Calculated properties

Within r2SCAN, TiTaCr in Imma is found to have a dNN(Cr–Cr) of 2.50 Å, a NN Ta–Cr separation of 2.57 Å and a NN Ti–Cr separation of 2.93 Å.
Within r2SCAN, La3Pd3Al8 in C2/m is found to have a NN Pd–Al separation of 2.56 Å and a NN La–Al separation of 3.09 Å.
Hf9Re4Si in P6_3/mmc was studied in r2SCAN, where its NN Hf–Si separation equals 2.69 Å, its dNN(Re–Re) equals 2.69 Å and its NN Hf–Re separation equals 2.87 Å.
Sr8GaAl2 in C2/m was studied in r2SCAN, where its NN Sr–Al separation equals 3.32 Å and its NN Sr–Ga separation equals 3.37 Å.
Within r2SCAN, GaSnO2F in P4mm is found to have a NN Ga–F separation of 1.82 Å, a NN Ga–O separation of 1.96 Å and a NN Sn–O separation of 2.27 Å.
Y2ScPt7P3 in I-4m2 was studied in r2SCAN, where its NN Pt–P separation equals 2.31 Å, its dNN(Pt–Pt) equals 2.85 Å, its NN Sc–Pt separation equals 2.85 Å and its NN Y–P separation equals 3.01 Å.
Within r2SCAN, YTiFe4 in F-43m is found to have a dNN(Fe–Fe) of 2.52 Å, a NN Ti–Fe separation of 2.95 Å and a NN Y–Fe separation of 2.95 Å.
Within r2SCAN+rVV10, LaHBrCl in R3m is found to have a NN La–H separation of 2.35 Å, a NN La–Cl separation of 2.93 Å and a NN H–Br separation of 3.05 Å.
Within r2SCAN+rVV10, CeNpPO in Cmc21 is found to have a NN Np–O separation of 2.26 Å, a NN Ce–O separation of 2.46 Å and a NN Np–P separation of 2.79 Å.
Within r2SCAN, LaIrPtIn5 in Imm2 is found to have a NN Ir–In separation of 2.66 Å, a NN Pt–In separation of 2.67 Å and a NN La–Ir separation of 3.23 Å.
Sc5Ni2Te2 in Pnma was studied in r2SCAN, where its NN Sc–Ni separation equals 2.58 Å and its NN Sc–Te separation equals 2.91 Å.
CrCoGaC in P-3m1 was studied in r2SCAN, where its NN Co–C separation equals 1.91 Å, its NN Cr–C separation equals 1.98 Å and its NN Co–Ga separation equals 2.57 Å.